With rSCAN, we obtain for a neutral Mg antisite on the Sn site in rhombohedral SnMg$_{2}$SiO$_{6}$ [R3] (40 atoms/cell) a total spin magnetic moment of the cell of 2 μB and a highest spin moment of any atom of 0.221 μB.